Simulation summary

1. HfO2 (Pca21), interstitial Ti: G0W0@r2SCAN + r2SCAN relaxation energies (remark: a lower state may be missing; less sure for a partly filled d or f shell; a charge may not be stable; the host's gap may be too narrow; not converged with the cell's size; not checked against measurements) transition level above valence band (+1/0) 4.67 eV